Relaxed structures from a DFT study of Mg on Cu's site next to Na on Cu's site in Cu2O (Pn-3m)

They can include metastable forms, forms that only their symmetry keeps from distorting, and reference structures, such as a clean host or a free molecule. Many lattices were held, and may come from another functional. Learned potentials proposed many of the starting structures, and made any amorphous part.

A supercell with the defect (78 Cu, 1 Mg, 1 Na and 40 O atoms, charge +1), relaxed in r2SCAN:
120
Lattice="-8.494 4.247 8.494 8.494 -8.494 4.247 8.494 4.247 8.494" pbc="T T T"
Cu 2.062 0.068 1.941
O 3.03 -0.96 3.155
Cu 6.249 -6.153 4.243
Cu 0.023 -0.013 4.178
Cu 4.181 0.036 4.202
Cu 2.151 2.092 4.231
Cu 2.075 -2.09 4.27
Cu -2.146 2.106 4.258
Cu 4.273 -4.242 4.354
O 5.319 1.051 5.242
O 1.082 1.014 5.289
O 5.305 -3.159 5.445
O -3.316 1.224 5.431
Cu 8.76 -6.275 6.173
Cu 6.369 -0.018 6.325
Cu -0.004 2.096 6.323
Cu 6.423 -4.308 6.395
Cu 8.49 -2.178 6.368
Cu -0.012 -2.109 6.383
Cu 2.081 -0.056 6.428
Cu -2.218 0.096 6.413
Cu 4.314 2.127 6.362
Cu -4.492 2.28 6.407
Cu 4.18 -2.142 6.506
O 7.516 -5.483 7.346
O 7.396 -1.115 7.403
O -1.126 -1.031 7.393
O -1.074 3.178 7.371
O -5.66 3.289 7.433
O 3.283 3.206 7.451
O 3.083 -1.107 7.579
Cu 6.571 2.01 8.171
Cu -2.189 2.175 8.447
Cu 8.496 -4.379 8.469
Cu 4.221 -4.274 8.489
Cu 10.587 -2.228 8.537
Cu 6.313 -2.142 8.49
Cu 8.485 -0.098 8.496
Cu -0.037 0.018 8.46
Cu 4.237 0.029 8.496
Cu 2.174 2.139 8.479
Cu -0.016 4.226 8.464
Cu 2.087 -2.197 8.716
O 5.407 1.172 9.388
Na 7.557 4.234 9.411
O 1.054 1.086 9.505
O -3.309 1.171 9.517
O 9.496 -3.288 9.582
O 5.224 -3.169 9.572
O 9.583 0.891 9.609
O 1.066 -3.251 9.856
Cu -0.09 -1.935 10.5
Cu 6.408 0.073 10.514
Cu -2.209 4.235 10.522
Cu 10.64 -4.284 10.64
Cu 6.323 -4.238 10.6
Cu 8.46 -2.158 10.62
Cu 4.273 -1.999 10.635
Cu -2.224 0.135 10.576
Cu 2.152 0.093 10.608
Cu -0.056 2.127 10.551
Cu -4.378 2.219 10.6
Cu 4.35 2.186 10.551
Cu 2.133 4.196 10.624
Cu 12.825 -2.186 10.683
Cu 10.665 -0.124 10.691
Cu 8.537 1.911 10.75
Cu 5.804 4.29 11.286
O 7.474 3.252 11.499
Mg 1.144 -4.222 11.566
O 7.429 -1.004 11.638
O -1.14 -0.908 11.628
O -1.193 3.136 11.601
O 3.271 -0.879 11.71
O 3.251 3.177 11.697
O 11.771 -1.119 11.767
Cu -0.067 4.146 12.648
Cu 4.093 -4.24 12.66
Cu 6.353 -2.094 12.67
Cu -0.002 0.05 12.723
Cu 2.184 2.103 12.749
Cu 6.485 2.203 12.675
Cu 2.117 6.243 12.688
Cu 12.849 -4.221 12.764
Cu 10.653 -2.176 12.785
Cu 2.198 -1.92 12.798
Cu 8.512 0.009 12.752
Cu 4.382 0.135 12.765
Cu -2.206 2.126 12.769
Cu 4.099 4.308 12.931
O 1.04 -3.257 13.4
O 5.256 -3.196 13.668
O 1.053 5.136 13.721
O 9.546 -3.238 13.809
O 13.989 -3.22 13.829
O 1.112 1.041 13.812
O 5.467 1.173 13.83
O 9.578 1.046 13.863
Cu 4.266 -2.129 14.805
Cu -0.043 6.171 14.783
Cu 12.84 -2.162 14.85
Cu 8.533 -2.123 14.878
Cu 2.172 -0.041 14.869
Cu 10.636 -0.037 14.917
Cu 6.486 0.059 14.897
Cu 4.311 2.135 14.903
Cu 2.109 4.128 14.86
O 11.706 -1.155 15.928
O 3.256 -1.081 15.945
O -0.665 7.514 15.918
O 7.535 -1.018 15.97
O 3.161 3.096 15.98
Cu 6.427 -2.117 16.964
Cu 4.326 -0.036 17.028
Cu 6.383 2.118 17.009
Cu 4.179 4.243 17.007
Cu 8.573 0.029 17.102
Cu 2.185 6.203 17.057
O 5.408 0.993 18.118
Cu 6.572 -0.052 19.122
